Computed values

compound  space group  system  method  remark  result
reaction Ir(CH2CHCHCH2)(Cp)* → Ir(Cp)* + CH2CHCHCH2* on Ir(211) precovered with 7.7 NH per nm²  -  periodic surface cell of 1.82 square nanometres  r2SCAN+rVV10//rev-vdW-DF2  the same calculation in rev-vdW-DF2 missed its lab check on clean surfaces' barriers; the barrier may be too high, as the path starts above the reactants' lowest state  activation energy from the adsorbed reactant 0.26 eV; ΔΔE_TS (covered − clean, each vs. gas phase) 2.72 eV
oxygen vacancy in amorphous mixed Ga–Zn oxide, metal ratio Ga:Zn = 1:5  -  first shell of O site = 4 Zn, mean, n = 9 sites  HSE06  a learned potential made the glass; not checked against measurements  lowest one-hop vacancy diffusion barrier, q = +2 0.82 eV
amorphous In-Zn oxide (In:Zn = 1:2)  -  O atom (bonded to 1 In and 3 Zn; 2.79 Å from the defect) at an O vacancy with one H 2.9 Å away (charge -1; as H on metal; the missing O was bonded to 4 Zn; the metals nearest to the vacant site are Zn at 1.5 Å, Zn at 1.6 Å, Zn at 1.8 Å, Zn at 2.3 Å and Zn at 3.2 Å)  r²SCAN  not checked against measurements; a learned potential made the glass; it may ionize in a larger cell; metals trap two of the electrons, and in HSE06 such forms are almost never as stable as charge +1; without the cell's charged background, about 0.2 eV higher per unit of positive charge; with the core hole its sign may differ  ΔE_B(O 1s, initial state) with respect to the pristine-film O average 0.01 eV; initial-state chemical shift of the O 1s XPS binding energy from the same atom's defect-free value -0.04 eV
Hf1 O4 Zr1  Pc, #7  C_O-Si_Hf pair, polar orthorhombic phase, Hf and Zr in alternate (001) planes, charge -1, spin 1/2, on the O site with 2 Hf and 2 Zr at a mean 2.19 Å, about C1 symmetry, nucleus: Hf with 6 O at 2.04 to 2.36 Å and 1 C at 2.35 Å, 2.35 Å from the atom with the most spin  HSE06  this charge is never the stable one; the isotropic part lacks core polarization  ¹⁷⁷Hf A-tensor eigenvalue of smallest magnitude 58.1 MHz; intermediate-magnitude principal value of the ¹⁷⁷Hf hyperfine tensor 58.9 MHz; largest-magnitude principal value of the ¹⁷⁷Hf hyperfine tensor 87.0 MHz
diamond cubic Si  Fd-3m, #227  Cd_Si, N↑ − N↓ equivalent to 2 μB at q = 0 and 1 μB at q = -1  HSE06  the spin is unsure; such values missed their lab check  structural relaxation energy of the q = 0 state from the atomic positions of the q = -1 state 0.11 eV; Huang–Rhys factor S for relaxation in charge state 0 from the geometry of charge state -1 6.1; effective vibrational quantum ħΩ at charge 0 along the generalized coordinate Q between charge states 0 and -1 19 meV; structural relaxation energy of the q = -1 state from the atomic positions of the q = 0 state 0.13 eV; Huang–Rhys factor S for relaxation in charge state -1 from the geometry of charge state 0 6.2; effective vibrational quantum ħΩ at charge -1 along the generalized coordinate Q between charge states 0 and -1 22 meV
an O vacancy near the interface of SiO2 on the polar faces of 4H-SiC (model 3)  -  3.8 Å into the amorphous SiO2 from interface 1, the Si face, (0001), of 4H-SiC against SiO2, at a site bonded to 2 Si, Fermi level at the VBM of 4H-SiC, against O2 molecules  r²SCAN  one site in one model; includes a wider rearrangement of the stack; its rebonding leaves an atom further out short of a bond; not converged with the cell's size; not checked against measurements  ΔE_f, charge state +2 4.29 eV
amorphous mixed oxide of indium, gallium and zinc in the atomic proportions 4:1:1  -  O atom (bonded to 2 In, 1 Ga and 1 Zn; 3.35 Å from the defect) at two interstitial H from a split H2 (charge 0; as one H on metal and a hydroxyl; the metals nearest to either H are In at 1.8 Å, In at 2.6 Å, In at 2.6 Å, In at 2.6 Å and In at 2.7 Å)  r²SCAN  not checked against measurements; a learned potential made the glass; with the core hole its sign may differ  ΔE_B(O 1s, initial state) with respect to the pristine-film O average 0.07 eV; initial-state chemical shift of the O 1s XPS binding energy from the same atom's defect-free value -0.13 eV
aqueous H3PO4 + Ti(OH)F2-OTi(OH)3 (TiO2 cluster model), fourth transition state of Ti-O bond cleavage  -  3 further explicit waters, etchant at 1 mol/L, a path on which the metal first binds the new group; at this point: Ti-O breaks  ωB97M-V/SMD//B3LYP-D4  -  Wiberg bond index (WBI) for the Ti-O bond to the departing group 0.05; intrinsic atomic orbital partial charge on the central titanium atom 1.58 e; partial charge on the leaving oxygen from intrinsic atomic orbital analysis -0.77 e
gas-phase DI process e⁻ + Mn(OH)(CO)3 → 2e⁻ + Mn(CO)3⁺ + OH  -  -  CCSD(T)//ωB97X-D3(BJ)  not checked against measurements; some of this molecule's thresholds have a large triples correction  thermochemical threshold at 0 K 11.31 eV
the aqueous cleavage of the Si-Si bond of SiH2-Si on an edge of a ten-atom cage cut from silicon and capped with H, as on a (100) face (a cluster model of silicon) by HF with H3O⁺  -  3 further explicit waters, etchant at 1 mol/L, its parts already together, direct path with no adduct  r2SCAN-D4/SMD//B3LYP-D4  this method missed its lab check  complexation free energy at 25 °C (reactant complex minus separated reactants) 30.1 kJ/mol; ΔG_TS vs. isolated reactants (Si–F formation + Si–Si scission + 4 H transfers, T = 25 °C) 131.5 kJ/mol; G(product complex) − G(separated reactants) at 25 °C -13.4 kJ/mol
InGaZnO4 (amorphous, low density, 5.24 g/cm³)  -  In atom (bonded to 5 O; to 6 O without the defect; 2.57 Å from the defect) at an O vacancy (charge +2; the missing O was bonded to 1 In and 2 Ga; nearest metals Ga at 2.0 Å, In at 2.6 Å, Zn at 2.8 Å, Ga at 2.8 Å and Ga at 3.2 Å)  HSE06 on r2SCAN geometries  such values missed their lab check, which had only other elements; a learned potential made the glass; includes a lasting rearrangement of the glass  ¹¹⁵In quadrupole coupling C_Q (eQV_zz/h) 167 MHz
a-SiO2 slab with a surface OH concentration of 4.1 per nm²  -  reaction O-H* + SiMe2Cl2 → O-SiMe2Cl* + HCl (first ligand exchange), computational cell spanning 1.45 nm^2  r2SCAN+rVV10  one patch of a glass that a learned potential made; charges from the smooth valence density  Bader charge Q_B (reacting Si, TS) 2.78 e; Bader charge Q_B (reacting Cl, TS) -0.75 e